| Crystal | Symmetry | Theory | Result |
|---|---|---|---|
| CsMgN3O6 | No. 146 | SevenNet-0 (machine-learned potential) | formation energy -0.93 eV/atom |
| AlBGaSb3 | No. 44 | r2SCAN | density 5.179 g/cm³; mean distance to the nearest neighbour 2.506 Å; lattice constant a 4.107 Å; lattice constant b 4.124 Å; lattice constant c 17.90 Å; mean distance from the Sb site to its 4 nearest neighbours 2.546 Å |